Calculations on a solid solution of 40 mol% AlAs in GaAs, Be-doped at a level of 10^19 cm⁻³, after growth at 900 °C with anion share 0.7 with HSE (33% exact exchange) defect energies in mass action yield a common logarithm of the number of holes per cubic centimeter of 19.00 and a supersaturation Δμ of -0.316 eV. Calculations on GaP grown in a hydrogen ambient (10^−1 bar, 800 °C, anion share 0.75) with Zn at a doping level of 10^16.97 cm⁻³ and given a post-growth anneal at 475 °C with HSE (33% exact exchange) defect energies in mass action yield a common logarithm of the number of holes per cubic centimeter of 16.94 and a log₁₀(compensating charge density/cm⁻³) of 13.72. Calculations on a solid solution of 10 mol% GaAs in GaP, Be-doped at a level of 10^18.7 cm⁻³, after growth at 1000 °C with anion share 0.6 with HSE (33% exact exchange) defect energies in mass action yield a common logarithm of the number of holes per cubic centimeter of 18.70 and a supersaturation Δμ of -0.293 eV. Calculations on 4H-SiC, doped with 10^18 cm⁻³ B, grown at 2025 °C with anion share 1 and 10^−0.5 bar of hydrogen with our DFT code (r2SCAN) (remark: hydrogen from H2 or its compound with the anion, whichever gives it the lower chemical potential) yield a common logarithm of the number of holes per cubic centimeter of 17.41, an EA − EV of 0.165 eV and a supersaturation Δμ of -1.05 eV. With VASP (PBEsol with hybrid band edges), we obtain for WSe₂ doped to 10^17.4 cm⁻³ with niobium and grown at 650 °C with the anion chemical potential a fraction 0.3 of the way from the anion-poor to the anion-rich limit a common logarithm of the number of holes per cubic centimeter of 16.98 and a supersaturation Δμ of -1.11 eV. Calculations on ZnTe doped to 10^16.9 cm⁻³ with phosphorus and grown at 1000 °C with the anion chemical potential a fraction 0.3 of the way from the anion-poor to the anion-rich limit with VASP (PBEsol with hybrid band edges) yield a common logarithm of the number of holes per cubic centimeter of 17.27 and a log₁₀(compensating charge density/cm⁻³) of 14.77. With VASP (PBEsol with hybrid band edges), we obtain for silicon-doped BP containing 35 mol% BAs, with a dopant concentration of 10^18.5 cm⁻³, after growth in 10^−1 bar of hydrogen at 700 °C and anion share 0 followed by annealing at 600 °C a common logarithm of the number of holes per cubic centimeter of 18.21, an EA − EV of 0.0698 eV, a log₁₀(compensating charge density/cm⁻³) of 17.09 and a supersaturation Δμ of 0.224 eV. With VASP (PBEsol), we obtain for MoS2, doped with 10^20.3 cm⁻³ Nb, grown at 700 °C with anion share 1 a common logarithm of the number of holes per cubic centimeter of 20.30, an EA − EV of 0.0980 eV, a solid solubility as log10(atoms/cm³) of 20.63 and a supersaturation Δμ of -0.178 eV. Calculations on a solid solution of 20 mol% GaSe in InSe, Zn-doped at a level of 10^15 cm⁻³, after growth at 325 °C with anion share 0.6 with our DFT code (r2SCAN) yield a common logarithm of the number of holes per cubic centimeter of 15.00, an EA − EV of 0.100 eV and a supersaturation Δμ of -0.152 eV. Calculations on GaAs grown in a hydrogen ambient (10^−1 bar, 500 °C, anion share 0.2) with Mg at a doping level of 10^19.3 cm⁻³ and given a post-growth anneal at 400 °C with VASP (PBEsol) yield a common logarithm of the number of holes per cubic centimeter of 19.30, a log₁₀(compensating charge density/cm⁻³) of 16.14 and a supersaturation Δμ of 0.248 eV. With VASP (PBEsol with hybrid band edges), we obtain for a solid solution of 5 mol% MgTe in ZnTe, P-doped at a level of 10^17.1 cm⁻³, after growth at 700 °C with anion share 0.45 a common logarithm of the number of holes per cubic centimeter of 17.02, a log₁₀(compensating charge density/cm⁻³) of 13.07 and a supersaturation Δμ of -0.452 eV. Calculations on MoTe₂ doped to 10^18 cm⁻³ with arsenic and grown at 650 °C with the anion chemical potential a fraction 0.3 of the way from the anion-poor to the anion-rich limit with VASP (PBEsol) yield a common logarithm of the number of holes per cubic centimeter of 17.27, an EA − EV of 0.180 eV and a supersaturation Δμ of -0.250 eV. With VASP (PBEsol with hybrid band edges), we obtain for a solid solution of 30 mol% CuI in CuBr, Li-doped at a level of 10^15 cm⁻³, after growth at 200 °C with anion share 1 a common logarithm of the number of holes per cubic centimeter of 17.65 and a log₁₀(compensating charge density/cm⁻³) of 17.87. Calculations on CuGaSe₂:Be (N_Be = 10^18.5 cm⁻³, T_growth = 950 °C, anion share = 1, Cu share = 1) with VASP (PBEsol with hybrid band edges) yield a common logarithm of the number of holes per cubic centimeter of 18.58, a log₁₀(compensating charge density/cm⁻³) of 20.54 and a supersaturation Δμ of -0.624 eV. Calculations on GaSb doped to 10^19.8 cm⁻³ with zinc and grown at 695 °C with the anion chemical potential a fraction 0.9 of the way from the anion-poor to the anion-rich limit with VASP (PBEsol with hybrid band edges) yield a common logarithm of the number of holes per cubic centimeter of 19.80, an EA − EV of 0.0107 eV and a supersaturation Δμ of -0.381 eV. With our DFT code (r2SCAN), we obtain for gallium-doped silicon with a dopant concentration of 10^20.4 cm⁻³, grown at 1200 °C under a hydrogen partial pressure of 10^−4 bar and subsequently annealed at 600 °C a common logarithm of the number of holes per cubic centimeter of 20.40, an EA − EV of 0.0398 eV, a log₁₀(compensating charge density/cm⁻³) of 14.35 and a supersaturation Δμ of -0.0676 eV. With VASP (PBEsol with hybrid band edges), we obtain for GaSe grown in a hydrogen ambient (10^−2 bar, 900 °C, anion share 1) with Cd at a doping level of 10^18.1 cm⁻³ and given a post-growth anneal at 575 °C a common logarithm of the number of holes per cubic centimeter of 16.64, an EA − EV of 0.177 eV, a solid solubility as log10(atoms/cm³) of 17.95 and a supersaturation Δμ of 0.0650 eV. With HSE (33% exact exchange) defect energies in mass action, we obtain for SnSe grown in a hydrogen ambient (10^−2.5 bar, 325 °C, anion share 1) with Na at a doping level of 10^18.15 cm⁻³ and given a post-growth anneal at 275 °C a common logarithm of the number of holes per cubic centimeter of 18.30 and a supersaturation Δμ of -0.157 eV. With our DFT code (r2SCAN), we obtain for ZnTe doped to 10^19.33 cm⁻³ with arsenic and grown at 1000 °C with the anion chemical potential a fraction 0.42 of the way from the anion-poor to the anion-rich limit a common logarithm of the number of holes per cubic centimeter of 19.33, an EA − EV of 0.0447 eV, a log₁₀(compensating charge density/cm⁻³) of 13.28 and a supersaturation Δμ of -0.533 eV. Calculations on CuI doped to 10^16.5 cm⁻³ with sulfur and grown at 350 °C with the anion chemical potential a fraction 0.81 of the way from the anion-poor to the anion-rich limit with VASP (PBEsol with hybrid band edges) yield a common logarithm of the number of holes per cubic centimeter of 19.22, an EA − EV of 0.327 eV, a log₁₀(compensating charge density/cm⁻³) of 18.07, a solid solubility as log10(atoms/cm³) of 18.57 and a supersaturation Δμ of -0.131 eV. Calculations on ZnSe grown in a hydrogen ambient (10^−1 bar, 825 °C, anion share 1) with Li at a doping level of 10^16 cm⁻³ and given a post-growth anneal at 500 °C with our DFT code (r2SCAN) yield a common logarithm of the number of holes per cubic centimeter of 17.55, a solid solubility as log10(atoms/cm³) of 20.22 and a supersaturation Δμ of -1.34 eV. With VASP (PBEsol with hybrid band edges), we obtain for ZnTe with 10% CdTe, doped with 10^20.1 cm⁻³ As, grown at 600 °C with anion share 0.1 a common logarithm of the number of holes per cubic centimeter of 19.70, an EA − EV of 0.0519 eV, a log₁₀(compensating charge density/cm⁻³) of 19.81 and a supersaturation Δμ of 0.457 eV. Calculations on GaAs grown in a hydrogen ambient (10^−1 bar, 500 °C, anion share 0.2) with Zn at a doping level of 10^19.3 cm⁻³ and given a post-growth anneal at 400 °C with our DFT code (r2SCAN) yield a common logarithm of the number of holes per cubic centimeter of 19.30 and a supersaturation Δμ of -0.105 eV. With VASP (PBEsol with hybrid band edges), we obtain for SnS, doped with 10^19.5 cm⁻³ Na, grown at 700 °C with anion share 0.85 a common logarithm of the number of holes per cubic centimeter of 19.81, an EA − EV of 0.00140 eV, a log₁₀(compensating charge density/cm⁻³) of 15.09 and a supersaturation Δμ of -0.401 eV.